We ran PBEsol + Landauer transport on Mn on Ti sites of the (131) twin boundary in the C54 polymorph of TiSi2 (solute coverage 1.37 nm⁻², axes a < b < c) (remark: the same calculation in r2SCAN missed its lab check on pure metals' clean boundaries; what a magnetic solute adds depends strongly on the functional; the functionals differ on the solute's moment; may not be converged; its magnetic state is unsure) and found that its specific resistance, ↑ spin channel only is 3.88 fΩ m² and its spin-down channel area-specific resistance is 3.88 fΩ m².
When the etch step (*Ge)GeF3 + HF(g) + HF(g) → *GeH + GeF4(g) + HF(g) (HF breaking the last Ge-Ge back bond, with a second HF as the proton's relay; once the site has reacted with 2 HF) on Ge(111), with one H on each top Ge atom (1.25 nm² cell) is calculated with HSE06-D3(BJ)//r2SCAN+rVV10 (remark: its k-points omit Γ, so the gap may be too wide; may include the relief of strain in an etched pit; other bonds change too; the product probably lies well above its usual form), the calculated electronic gap of the thin product slab (surface states included, no gas-phase products present) is 1.79 eV, the E_HOMO − E_vac of the slab (after the step, any gaseous product desorbed) is -4.82 eV and the lowest unoccupied orbital energy ε_LUMO of the slab relative to E_vac (post-step, any volatile product removed) is -3.03 eV.
We ran r2SCAN + T-matrix and Boltzmann transport on a Ni interstitial defect in β-Ga2O3 (orientation-averaged, defect charge +2, spin moment 2 μB, neglecting scattering by free electrons and holes) (remark: this method missed its lab check on dopants that give free carriers; the defect's scattering is probably a little low; leaves out scattering by the defect's spin or reorientation) and found that its lattice heat conductivity for 1 × 10¹⁷ defects per cubic centimetre at 300 K is 18.7 W m-1 K-1, its phonon thermal conductivity at 300 K and a defect density of 1 × 10¹⁸ cm⁻³ is 18.6 W m-1 K-1, its κ_lat(300 K) at a defect concentration of 1×10¹⁹ cm⁻³ is 18.0 W m-1 K-1, its lattice thermal conductivity at 300 K for a defect concentration of 1 × 10²⁰ cm⁻³ is 14.1 W m-1 K-1 and its κph (T = 300 K, n_def = 1 × 10²¹ cm⁻³) is 7.52 W m-1 K-1.
We ran r²SCAN on F on the O site next to Zr on the Hf site in monoclinic HfO2 (most stable configuration of each charge state) (remark: the supercell may bias an open shell's anisotropy; not checked against measurements) and found that its lowest eigenvalue of the elastic dipole tensor in charge state 0 (positive for lattice expansion) is -0.7 eV, its intermediate eigenvalue of the elastic dipole tensor in charge state 0 (positive for lattice expansion) is 3.2 eV and its maximum eigenvalue of the elastic dipole tensor Pij for q = 0 (positive = expansive) is 8.3 eV.
We ran r2SCAN+rVV10 on monoclinic (P21/c) Hf0.5Zr0.5O2 with Mg on 6.25% of the cation sites and compensating vacancies on 3.12% of the O sites (clamped to the polar phase's (111) plane at -2% biaxial strain, in its own lowest orientation, one quasi-random Hf15Zr15Mg2O62 cell) (remark: the monoclinic phase is strongly distorted) and found that its effective coordination number around O is 3.3 and its mean bond length of oxygen atoms is 2.120 Å.
When the gas-phase abstraction Ti(N(CH3)2)2Cl2 + H → Ti(N(CH3)2)2Cl + HCl is calculated with ωB97X-D3(BJ), the ΔS_rxn at 298 K and 1 bar is 47.7 J/(mol K) and the ZPE contribution to the enthalpy of reaction is 11.1 kJ mol⁻¹.
We ran DD-r2SCAN on Bi on Y's site in cubic Y2O3 (space group Ia-3) (on the Y site with 6 O neighbours at a mean 2.28 Å, net spin 1 μB at charge +1 and 0 μB at charge 0) (remark: one charge is never the lowest (negative U); such barriers missed their lab check, and real ones can be far lower) and found that its classical electron capture barrier at charge +1 from the configuration coordinate diagram is 2.39 eV.
When Fe on the Ga site next to In on the Ga site in GaN (net magnetization 5 μB (q = 0), 4 μB (q = -1), metastable geometry for q = -1) is calculated with HISS, the mass-weighted atomic displacement between the relaxed 0 and -1 charge states is 0.96 amu^½ Å and the ΔR_max between charge states 0 and -1 is 0.09 Å.
We ran r2SCAN+rVV10 on the band of the antisymmetric Al-O stretch of OH bonded to three Al (mixed with the skeletal bend at Al bonded to six O; one mode per cell) at the reacting site after the step O-SiMe3* + AlMe3 → O-AlMe2* + SiMe4 (earlier: SiMe3(NMe2) binds at O-H and loses NMe2 as HNMe2) on hydroxylated α-Al2O3(0001) (15.3 bridging OH/nm²) (simulation cell of 1.4 nm²) (remark: the product may have lower forms; less sure, as it couples to atoms that were held) and found that its participation of the named motion in the band is 33 %.
When a Pd interstitial defect in trigonal V2N (space group P-31m) is calculated with r²SCAN, the QTAIM atomic charge q(Pd) is -1.38 e, the local magnetic moment on Pd is 0 μ_B, the Ω_rel is 19.7 Å3 and the minimum Pd-V distance is 2.24 Å.
When Se on the P site next to a vacancy on the In sublattice in InP (charge -1, spin 1/2, about Cs symmetry, nucleus: P with 4 In at 2.56 to 2.58 Å, 4.06 Å from the atom with the most spin, mean of 2 alike) is calculated with r2SCAN on HSE06 geometries, the net spin within the atom's Voronoi cell is 0.045 electrons.
We ran HISS on C on Si's site near the interface of nitrided SiO2 on the polar faces of 4H-SiC (0.7 Å into 4H-SiC from interface 1, Si face (0001) of 4H-SiC against nitrided SiO2) (remark: one site in one model; one charge is only metastable; the same calculation in HSE06 missed its lab check) and found that its defect level (+2/+1) above EV of 4H-SiC is -0.45 eV.
When an N atom (in C7H12HfNO2; bonded to 2 C and Hf; accepting an H bond from O) of the adsorbed product of the step O-Hf(C5H5)(NMe2)2* + H2O2 → O-Hf(C5H5)(NMe2)(OOH)* + HNMe2 (earlier: HfCp(NMe2)3 binds at O-H and loses NMe2 as HNMe2) on silanol-terminated SiO2 (α-cristobalite, (101) face) with 4.9 single ≡Si–OH sites per nm² (0.61 nm⁻² coverage) is calculated with PBEsol ΔSCF on r2SCAN+rVV10 geometries (remark: not checked against measurements; the product may have lower forms), the core-level N 1s binding-energy shift relative to N bonded to 2 C and Hf in gaseous HfCp(NMe2)3, a mean over 3 such atoms is 0.33 eV.
When an O atom (bonded to 1 In and 2 Ga; 3.32 Å from the defect) at an O vacancy (charge +2; the missing O was bonded to 3 Ga; nearest metals Ga at 2.1 Å, Ga at 2.4 Å, Ga at 2.5 Å, In at 3.2 Å and Ga at 3.3 Å) in amorphous In-Ga oxide (In:Ga = 1:2) is calculated with r²SCAN (remark: not checked against measurements; a learned potential made the glass; without the cell's charged background, about 0.2 eV higher per unit of positive charge; with the core hole its sign may differ), the initial-state contribution to the O 1s binding energy shift from the average over O atoms in the defect-free film is 0.29 eV and the defect-induced initial-state shift in the O 1s binding energy of the same atom is -0.17 eV.
We ran PBEsol on HSE06 geometries on Ge on Zr's site next to Nb on Zr's site in monoclinic ZrO2 (space group P21/c) (charge -2, spin 1/2, about C1 symmetry, nucleus: Nb with 7 O at 2.00 to 2.28 Å, part of the defect and with the most spin) (remark: transition-metal guests' couplings missed their lab check; the orbital term is left out, and may be large) and found that its axial part (A∥ − A_iso)/2 of the niobium-93 hyperfine tensor is -82.5 MHz.
We ran r2SCAN+rVV10 on wurtzite Al0.75Sc0.25N co-doped with Mg (2.08% of cation sites) and Zr (2.08% of cation sites) (zero external stress, single Al34Sc12ZrMgN48 SQS cell, lowest-lying free (unconstrained) switching path found, 48-f.u. cell) and found that its volume per cation at the transition state is 22.93 Å3, its c/a ratio at the saddle point is 1.523 and its calculated band gap (at the transition state) is 3.15 eV.